Calculated properties

crystal; system; functional; electron affinity χ [eV]
WS2 (tungsten disulfide); atomically thin sheet, biaxially strained in plane by -1%; DFT (PBEsol); 3.74